Simulation summary

Crystal  Space group  System  Theory  Remark  Electron affinity χ [eV]  expt.
monoclinic BaTeO3 (barium tellurite)  P21/m  (001) surface, 6.8 Å thick  r2SCAN  -  1.24  -
MoS2  -  sheet  PBE  -  4.28  -
Mg3ZnO4  I4/mmm  (100) surface, 10.7 Å film  PBE  -  2.48  -
orthorhombic ordered Ge0.25Si0.75(010)  Pmc21  H-terminated 20.1 Å slab  LDA  -  3.95  -
Janus SnSSe  P3m1  sheet, 2 layers  rev-vdW-DF2  doubtful  5.82  -
β-tin nitride(0001)  -  6.9 Å thick  PBEsol  -  5.08  -
monoclinic ordered BiSbSe0.5S0.5Te2  Cm  2D sheet, 2 ML  PBE+D3(BJ)  doubtful  5.21  -
β-NaFeO2-type magnesium silicon nitride(010)  -  9.7 Å thick  PBEsol  -  2.61  -
AuHO2  Pmn21  sheet, 5 layers  LDA  doubtful  5.80  -
orthorhombic Ag2SO4  Fddd  (010) surface, 11.3 Å film  r2SCAN  -  4.68  -
SnO  Pnma  sheet, 1 layer  optB88-vdW  -  2.91  SnO (P4/nmm): electron affinity = 3.8 eV (printed film about 4 nm thick, UPS)
rhombohedral Ga2NAs(11-20)  R3m  5.5 Å thick  PBE  -  4.59  -